DFT results

monoclinic CaLi4As2 [C2/m, No. 12] (using the CaLi4P2 cell parameters) was studied in LMBJ, where its hole mass (harmonic mean over directions) equals 0.421 m_e.
hexagonal ordered GaTe0.5Se0.5 [P6_3mc, No. 186] was studied in rev-vdW-DF2, where its hole mass (harmonic mean over directions) equals 0.191 m_e, its shear modulus (Hill average) equals 16.19 GPa, its Young's modulus (Hill average) equals 40.48 GPa, its elastic constant C11 equals 76.25 GPa and its elastic constant C12 equals 19.15 GPa.